First-principles data

With MACE-MPA-0 (machine-learned potential), we obtain for cubic perovskite KBiO3 [Pm-3m] a frequency of the lowest Γ-point optical mode (negative values denote imaginary frequencies) of 59.33 cm⁻¹.
Calculations on ordered Sn1.5Si0.5Pb [P3m1, no. 156] (cell parameters taken from Sn3Ge2Si) with PBEsol yield a mean density of states in a window of roughly ±0.2 eV centred on E_F of 0.140 states/eV per atom.